compound & symmetry & case & theory & remark & resistivity at 300 K [μΩ cm] & expt. \\
\hline
AgRu2W & Cmcm, no. 63 & on the lattice of WRu2Ir & DFT-PBEsol & - & 49.4 & - \\
CN2Nb4Ta2 & C2, no. 5 & - & DFT-PBEsol & - & 21.9 & - \\
As2MoNb & Imm2, no. 44 & - & DFT-r2SCAN & - & 25.7 & - \\
ScSi & Pnma & - & DFT-PBEsol & - & 18.6 & ScSi (Cmcm): resistivity 30 μΩ cm (293 K) \\
CaAu2 & Imma & - & DFT-r2SCAN & - & 12.8 & - \\
Be2V & P63/mmc, no. 194 & on the lattice of Be2Mo & DFT-r2SCAN & - & 35.4 & - \\
C3Nb2Ti & Immm, no. 71 & - & DFT-r2SCAN & - & 20.3 & - \\
HfScZn2 & Fm-3m, no. 225 & - & DFT-r2SCAN & - & 34.9 & - \\
CN2TiV2 & P-3m1, no. 164 & - & DFT-PBEsol & doubtful & 56.7 & - \\
Ag3PdZr4 & P4/mmm, no. 123 & - & DFT-PBEsol & - & 26.0 & - \\
C2Hf3N2Zr & P4/mmm, no. 123 & - & DFT-PBEsol & - & 13.6 & - \\
GaPdZr & P-6m2, no. 187 & - & DFT-PBEsol & - & 39.3 & - \\
CN5Ta6 & P-6m2, no. 187 & - & DFT-r2SCAN & - & 24.4 & - \\
AgCuSc & I4mm, no. 107 & - & DFT-r2SCAN & - & 10.9 & - \\
Si2VZr2 & P4/mbm, no. 127 & on the lattice of Nb2VSi2 & DFT-r2SCAN & - & 13.2 & - \\
CoGaIrSc & F-43m, no. 216 & - & DFT-PBEsol & - & 9.2 & - \\